First-principles data

At the r²SCAN level, Ga8C4S2TeSe (Imm2) (on the lattice of Sc8C4S2TeSe) shows a density of states N(E) averaged over approximately E_F ± 0.4 eV of 0.149 states/eV per atom.
At the PBEsol level, HfTaMn2 (#225) shows a density of states N(E) averaged over approximately E_F ± 0.4 eV of 0.865 states/eV per atom, a degree of spin polarisation around E_F of -16.47 %, a maximum site-projected spin moment of 0.268 μB and a relative energy E_rel (reference: P4/mmm ordering) of 5.722 meV per atom.
At the PBEsol level, SnCd3Se4 (#47) shows a density of states N(E) averaged over approximately E_F ± 0.4 eV of 0.151 states/eV per atom and a relative energy E_rel (reference: I4/mmm ordering) of -1.861 meV per atom.
At the r²SCAN level, CrPt5 (#6) (-1.2% uniaxial strain along [010]) shows a density of states N(E) averaged over approximately E_F ± 0.4 eV of 1.178 states/eV per atom and a maximum site-projected spin moment of 3.107 μB.
According to r2SCAN+D3(BJ)-ATM+SOC, Ta2Sn2S7Se (P3m1) (at 0.5 GPa) has a density of states N(E) averaged over approximately E_F ± 0.4 eV of 0.304 states/eV per atom.
According to vdW-DF2, Pd5AuIn3 (#193) (at 2.5 GPa) has a density of states N(E) averaged over approximately E_F ± 0.4 eV of 0.396 states/eV per atom.
According to PBEsol, Ag4AlGa (Pmc21) has a density of states N(E) averaged over approximately E_F ± 0.4 eV of 0.227 states/eV per atom and a highest phonon frequency at q = 0 for the cell used in the calculation of 278.3 cm⁻¹.
At the rev-vdW-DF2 level, HfMoSn2Se8 (#12) (-1.5% biaxial strain in the (010) plane) shows a density of states N(E) averaged over approximately E_F ± 0.4 eV of 0.497 states/eV per atom, a degree of spin polarisation around E_F of 6.34 %, a maximum site-projected spin moment of 0.348 μB, a ΔE vs. the undeformed cell of 2.880 meV per atom and a mean in-plane stress σ_∥ (positive = tensile) of -1.241 GPa.